Calculated properties

[transition-state theory on r2SCAN+rVV10 (no better than guessing on published processes)] bare Si(100), with buckled dimers (p(2×2)) versus amorphous Si2N2O with 1.7 NH2, 3.4 OH and 3.4 NH per nm², initial uptake of B2H6 with no inhibitor, precursor at 10 Pa (remark: this method missed its lab check on sticking probabilities; first steps on ideal surfaces, not a film's selectivity; one patch of a glass that a learned potential made; the limits are for a further step that takes 1 s or no time; the slab has a lower form; this approach missed its lab check on selectivity; uptake on Si2N2O may be too low; uptake on bare Si may be too low): lower bound on log10 of the uptake rate on bare silicon relative to Si2N2O at 500 °C = 3.1, lower bound on log10 of the uptake rate on bare silicon relative to Si2N2O at 600 °C = 1.3, upper bound on log10 of the ratio of the uptake rate on bare Si to that on Si2N2O at 500 °C = 5.2, upper bound on log10 of the ratio of the uptake rate on bare Si to that on Si2N2O at 600 °C = 4.6